Calculated properties

1. Au (space group Fm-3m), free-standing 0.48 nm thick (111) film, 2 atomic layers: DFT-r2SCAN (remark: not checked against measurements) per-atom excess energy E_exc vs. bulk (0 K) 0.395 eV/atom, (E − E_bulk)/A at 0 K (A the nominal surface area) 0.86 J/m²